Computed values

DFT-HSE06 gives B in place of Si at the interface of SiO2 on Si(110), graded model (1.59×10¹⁴ per cm²) (remark: a nearly equal site gives another shift; this method puts another site lower; energies inside the insulator are largely the cost of charging the slab; an idealized interface; this method failed its lab check) an energy relative to the main interface site (in place of Si, in the interior of Si) of 0.09 eV, an energy relative to the main interface site (in place of Si, in the second atomic layer of Si) of 0.00 eV and an energy relative to the main interface site (in place of Si, in the first atomic layer of Si) of -0.24 eV.

DFT-r2SCAN predicts that Si replacing Ga or In at the interface of In0.5Ga0.5P grown on GaAs(001) (areal density 1.56 × 10¹⁴ cm⁻²) has an energy relative to the main interface site (in place of Ga, in the interior of GaAs) of 0.14 eV, an energy relative to the main interface site (in place of Ga, in the eighth atomic layer of GaAs) of 0.13 eV, an energy relative to the main interface site (in place of Ga, in the fourth atomic layer of GaAs) of 0.16 eV, an energy relative to the main interface site (in place of Ga, in the second atomic layer of GaAs) of 0.14 eV, an energy relative to the main interface site (in place of Ga, in the first atomic layer of In0.5Ga0.5P) of 0.11 eV and an energy relative to the main interface site (in place of In, in the first atomic layer of In0.5Ga0.5P) of 0.00 eV.

DFT-r2SCAN gives Al in place of Ge at the interface of TiGe2(010) on Ge(001) (1.24×10¹⁴ per cm²) (remark: the contact is strongly strained; an idealized interface; this method failed its lab check) an energy relative to the main interface site (in place of Ge, in the interior of TiGe2) of 0.06 eV.

DFT-r2SCAN gives NiSi0.5Ge0.5(010) contact on Si0.5Ge0.5(001) with P at the Ge or Si site of the interface (areal density 1.62 × 10¹⁴ cm⁻²) (remark: an idealized interface; this method failed its lab check) an energy relative to the main interface site (in place of Si, in the first atomic layer of NiSi0.5Ge0.5) of 0.24 eV, an energy relative to the main interface site (in place of Ge, in the second atomic layer of NiSi0.5Ge0.5) of 0.00 eV, an energy relative to the main interface site (in place of Ge, in the third atomic layer of NiSi0.5Ge0.5) of 0.40 eV and an energy relative to the main interface site (in place of Ge, in the interior of NiSi0.5Ge0.5) of 0.32 eV.

DFT-HSE06 predicts that SiO2/Si(111) abrupt interface with Te substituted for Si (areal density 1.95 × 10¹⁴ cm⁻²) (remark: another sort of site lies lower; energies inside the oxide are probably several eV too high; a lone dopant may differ; an idealized interface; this method failed its lab check) has an energy relative to the main interface site (in place of Si, in the interior of Si) of 0.50 eV, an energy relative to the main interface site (in place of Si, in the second atomic layer of Si) of 0.13 eV, an energy relative to the main interface site (in place of Si, in the first atomic layer of Si) of 0.00 eV, an energy relative to the main interface site (in place of O, in the interface) of -1.41 eV and an energy relative to the main interface site (in place of Si, in the interior of SiO2) of 5.69 eV.

DFT-HSE06 predicts that C in place of Si at the interface of CoSi2(111) on Si(111), type B (1.95×10¹⁴ per cm²) (remark: another sort of site lies lower; a nearly equal site gives another shift; the contact is strongly strained; a lone dopant may differ; an idealized interface; the same calculation in r2SCAN failed its lab check) has an energy relative to the main interface site (in place of Si, in the interior of Si) of -0.03 eV, an energy relative to the main interface site (in place of Si, in the third atomic layer of Si) of 0.00 eV, an energy relative to the main interface site (in place of Si, in the second atomic layer of Si) of 0.08 eV and an energy relative to the main interface site (in place of Si, in the interior of CoSi2) of 1.61 eV.

DFT-HSE06 gives B substituting for Ge at the Al(001)/Ge(001) interface (areal density 1.55 × 10¹⁴ cm⁻²) (remark: an idealized interface; the same calculation in r2SCAN failed its lab check) an energy relative to the main interface site (in place of Ge, in the interior of Ge) of 0.44 eV and an energy relative to the main interface site (in place of Ge, in the third atomic layer of Ge) of 0.00 eV.

DFT-HSE06 predicts that C replacing As or P at the interface of In0.5Al0.5As grown on InP(001) (areal density 1.43 × 10¹⁴ cm⁻²) has an energy relative to the main interface site (in place of P, in the interior of InP) of 0.31 eV, an energy relative to the main interface site (in place of As, in the first atomic layer of In0.5Al0.5As) of 0.00 eV and an energy relative to the main interface site (in place of As, in the interior of In0.5Al0.5As) of -0.20 eV.

DFT-HSE06 predicts that Si(110)/NiSi2(110) heterointerface with Ge atoms occupying Si sites (areal density 1.59 × 10¹⁴ cm⁻²) (remark: an idealized interface; the same calculation in r2SCAN failed its lab check) has an energy relative to the main interface site (in place of Si, in the interior of Si) of 0.02 eV, an energy relative to the main interface site (in place of Si, in the third atomic layer of Si) of 0.02 eV, an energy relative to the main interface site (in place of Si, in the second atomic layer of Si) of 0.00 eV and an energy relative to the main interface site (in place of Si, in the interior of NiSi2) of 0.38 eV.

DFT-r2SCAN predicts that Zr substituting for Ni at the NiSi(001)/Si(001) interface (areal density 1.12 × 10¹⁴ cm⁻²) (remark: another sort of site lies lower; the contact is strongly strained; an idealized interface; this method failed its lab check) has an energy relative to the main interface site (as an interstitial, in the interior of Si) of 3.80 eV, an energy relative to the main interface site (in place of Ni, in the third atomic layer of NiSi) of 0.00 eV, an energy relative to the main interface site (in place of Ni, in the fourth atomic layer of NiSi) of 0.49 eV, an energy relative to the main interface site (in place of Ni, in the interior of NiSi) of 2.51 eV and an energy relative to the main interface site (in place of Si, in the interior of NiSi) of 2.13 eV.

DFT-r2SCAN gives arsenic replacing silicon at the interface between type-B NiSi2(111) and Si(111) (areal density 1.95 × 10¹⁴ cm⁻²) (remark: an idealized interface; this method failed its lab check) an energy relative to the main interface site (in place of Si, in the interior of Si) of 0.50 eV, an energy relative to the main interface site (in place of Si, in the sixth atomic layer of Si) of 0.41 eV, an energy relative to the main interface site (in place of Si, in the third atomic layer of Si) of 0.25 eV, an energy relative to the main interface site (in place of Si, in the second atomic layer of Si) of 0.09 eV, an energy relative to the main interface site (in place of Si, in the first atomic layer of Si) of 0.00 eV and an energy relative to the main interface site (in place of Si, in the first atomic layer of NiSi2) of 0.20 eV.

DFT-r2SCAN gives NiSi(010)/Si(001) interface with As substituted for Si (areal density 1.69 × 10¹⁴ cm⁻²) (remark: a nearly equal site gives another shift; an idealized interface; this method failed its lab check) an energy relative to the main interface site (in place of Si, in the interior of NiSi) of 0.84 eV.